First-principles data

[r²SCAN] non-crystalline In–Ga–Zn oxide with [In]:[Ga]:[Zn] = 3:2:1, In atom (bonded to 5 O; 3.45 Å from the defect) at an O vacancy (charge +2; the missing O was bonded to 1 In and 2 Ga; nearest metals In at 2.3 Å, Ga at 2.3 Å, Ga at 2.4 Å, In at 2.9 Å and In at 3.4 Å) (remark: such values missed their lab check, which had only other elements; a learned potential made the glass; includes a lasting rearrangement of the glass): nuclear quadrupole interaction constant C_Q(¹¹⁵In) = 220 MHz, quadrupolar asymmetry parameter ηQ = 0.30
[r²SCAN] amorphous In-Zn-O with In:Zn = 2:1, In atom (bonded to 5 O; 2.87 Å from the defect) at interstitial H (charge -1; as H on metal; nearest metals Zn at 1.6 Å, Zn at 1.7 Å, In at 2.9 Å, In at 3.3 Å and Zn at 3.6 Å) (remark: such values missed their lab check, which had only other elements; a learned potential made the glass; usually not the lowest form at this charge; includes a lasting rearrangement of the glass): nuclear quadrupole interaction constant C_Q(¹¹⁵In) = 231 MHz, quadrupolar asymmetry parameter ηQ = 0.40